Calculated properties

SevenNet-l3i5 (machine-learned potential) gives Cr₂BiTe₆ [P3̄1m] (remark: doubtful: it relaxed to a cell whose proportions differ from the given one's by over 8%) a C11 of 34.35 GPa, a C12 of 15.16 GPa, a C13 of 13.38 GPa, a C33 of 14.99 GPa and a C44 of 0.17 GPa.
MACE-MPA-0 (machine-learned potential) gives MnIr₂In₄ [R3̄m] (remark: not the ground state) a C11 of 140.4 GPa, a C12 of 116.3 GPa, a C13 of 63.87 GPa, a C33 of 170.1 GPa and a C44 of 17.71 GPa.
HSE06 hybrid DFT gives RhPdBi [P4/nmm] (remark: doubtful: the cell is unstable against strain in DFT) a C11 of 167.1 GPa, a C12 of 106.7 GPa, a C13 of 102.1 GPa, a C33 of 214.3 GPa and a C44 of -40.44 GPa.
SevenNet-0 (machine-learned potential) gives TiTaNiGa₅ [P4/mmm] (in the unit cell of TiTaNiAl₅) a C11 of 147.5 GPa, a C12 of 163.5 GPa, a C13 of 99.76 GPa, a C33 of 172.7 GPa and a C44 of 0.77 GPa.
SevenNet-l3i5 (machine-learned potential) gives Cs₂CuIrCl₆ [Fm3̄m] a C11 of 29.39 GPa, a C12 of 40.61 GPa and a C44 of 17.98 GPa.
DFT (PBEsol) predicts that RbAuC₂ [P4₂/mmc] has a C11 of 216.2 GPa, a C12 of 2.16 GPa, a C13 of 5.31 GPa, a C33 of 12.99 GPa and a C44 of 0.99 GPa.
MACE-MPA-0 (machine-learned potential) predicts that Y₃LuSc₂O₉ [P3m1] has a C11 of 243.1 GPa, a C12 of 150.0 GPa, a C13 of 107.2 GPa, a C33 of 197.5 GPa and a C44 of 81.04 GPa.
DFT (PBEsol) gives Na2PbSiSe4 [I-42m] (remark: doubtful: the cell is unstable against strain in DFT) a C11 of 39.74 GPa, a C12 of 31.74 GPa, a C13 of 22.98 GPa, a C33 of 31.71 GPa and a C44 of 5.81 GPa.